DFT results

formula; case; theory; remark; result
bare W(110) slab; "reaction Ru(tmm)(CO)3 → Ru(tmm)(CO)2* + CO* (Ru(tmm)(CO)3 = tricarbonyl(trimethylenemethane)ruthenium) at a full inhibitor layer of aniline (bound by aniline → C6H6N* + ½ H2; 2.7 per nm²), 1.48 nm² cell, gas at 10 Pa"; transition-state theory on rev-vdW-DF2//r2SCAN+rVV10; "not checked against measurements; the product can fall back, so it assumes a further step that takes 1 s; with estimated vibrations"; "log10 of the net rate per site in s⁻¹ at 150 °C, for this reaction in the absence of competing ones -2.2; log10 of the net rate per site in s⁻¹ at 250 °C, for this reaction in the absence of competing ones -5.0; log10 of the net rate per site in s⁻¹ at 350 °C, for this reaction in the absence of competing ones -6.9"
SiOCH, modeled as methylated amorphous SiO₂ with 2.8 Si-CH₃ and 1.4 OH per nm²; "reaction O-H* + AlH3(NMe3) → O-AlH2(NMe3)* + H2 (AlH3(NMe3) = trihydrido(trimethylamine)aluminium) at a full inhibitor layer of (dimethylamino)trimethylsilane (bound by SiMe3(NMe2) + H* → SiC3H9* + C2H7N; 0.7 per nm²), 1.45 nm² cell, gas at 10 Pa"; transition-state theory on r2SCAN+rVV10; "not checked against measurements; one patch of a glass that a learned potential made; the slab may have a lower form; with estimated vibrations"; "log10 of the net rate per site in s⁻¹ at 150 °C, for this reaction in the absence of competing ones -10.8; log10 of the net rate per site in s⁻¹ at 250 °C, for this reaction in the absence of competing ones -8.9; log10 of the net rate per site in s⁻¹ at 350 °C, for this reaction in the absence of competing ones -7.5"
bare Ru(0001) slab; "reaction [C8H17S]* + Ru(EtCp)2 → EtCp* + [C8H17S]Ru(EtCp) (Ru(EtCp)2 = bis(ethylcyclopentadienyl)ruthenium) at a full inhibitor layer of 1-octanethiol (bound by OctSH → C8H17S* + ½ H2; 5.7 per nm²), 1.57 nm² cell, gas at 10 Pa"; transition-state theory on r2SCAN+rVV10; "not checked against measurements; an inhibitor lifts off the surface, over an unknown barrier; from a constrained structure, not a true saddle; the final products' energy is unknown; with estimated vibrations"; "log10 of the net rate per site in s⁻¹ at 150 °C, for this reaction in the absence of competing ones -89.6; log10 of the net rate per site in s⁻¹ at 250 °C, for this reaction in the absence of competing ones -72.8; log10 of the net rate per site in s⁻¹ at 350 °C, for this reaction in the absence of competing ones -61.3"
pristine TiN(100); "reaction C2H5O* → C2H4 + O* + H* at a full inhibitor layer of ethanol (bound by EtOH → C2H5O* + ½ H2; 6.7 per nm²), 1.78 nm² cell"; transition-state theory on r2SCAN+rVV10; "this method missed its lab check on layers' densities and losses; with estimated vibrations"; "log10 of the net rate per site in s⁻¹ at 150 °C, for this reaction in the absence of competing ones -11.7; log10 of the net rate per site in s⁻¹ at 250 °C, for this reaction in the absence of competing ones -7.0; log10 of the net rate per site in s⁻¹ at 350 °C, for this reaction in the absence of competing ones -3.8; log10 of the net rate per site in s⁻¹ at 450 °C, for this reaction in the absence of competing ones -1.5"
amorphous HfO2 with 6.7 OH per nm²; "reaction O-H* + Hf(NMe2)4 → O-Hf(NMe2)3* + HNMe2 (Hf(NMe2)4 = tetrakis(dimethylamido)hafnium) at a full inhibitor layer of CF3C2H4SH (bound by CF3C2H4SH + OH* → C3H4SF3* + H2O; 3.3 per nm²), 1.19 nm² cell, gas at 10 Pa"; transition-state theory on ωB97M-V//r2SCAN+rVV10; "not checked against measurements; an unconfirmed saddle; one patch of a glass that a learned potential made; the separated products may be too high; with estimated vibrations"; "log10 of the net rate per site in s⁻¹ at 150 °C, for this reaction in the absence of competing ones -3.1; log10 of the net rate per site in s⁻¹ at 250 °C, for this reaction in the absence of competing ones -4.0; log10 of the net rate per site in s⁻¹ at 350 °C, for this reaction in the absence of competing ones -4.7"
bare Cu(111) slab; "reaction HfCl4 → HfCl3* + Cl* at a full inhibitor layer of 1-hexene (bound by BuCHCH2 → C6H11* + ½ H2; 2.7 per nm²), less one molecule per cell,, 1.48 nm² cell, gas at 10 Pa"; transition-state theory on r2SCAN+rVV10; "not checked against measurements; the inhibitors move aside, over an unknown barrier; the product can fall back, so it assumes a further step that takes 1 s; with estimated vibrations"; "log10 of the net rate per site in s⁻¹ at 150 °C, for this reaction in the absence of competing ones -1.4; log10 of the net rate per site in s⁻¹ at 250 °C, for this reaction in the absence of competing ones -0.9; log10 of the net rate per site in s⁻¹ at 350 °C, for this reaction in the absence of competing ones -1.2"
bare Co(0001) slab; "reaction CoCp2 → Co(C5H5)* + C5H5* (CoCp2 = bis(cyclopentadienyl)cobalt) at a full inhibitor layer of aniline (bound by aniline → C6H6N* + ½ H2; 2.0 per nm²), less one molecule per cell,, 1.47 nm² cell, gas at 10 Pa"; transition-state theory on r2SCAN+rVV10; "not checked against measurements; from a constrained structure, not a true saddle; the top may be a constrained point on the way into the layer; with estimated vibrations"; "log10 of the net rate per site in s⁻¹ at 150 °C, for this reaction in the absence of competing ones 3.7; log10 of the net rate per site in s⁻¹ at 250 °C, for this reaction in the absence of competing ones 2.9; log10 of the net rate per site in s⁻¹ at 350 °C, for this reaction in the absence of competing ones 2.4"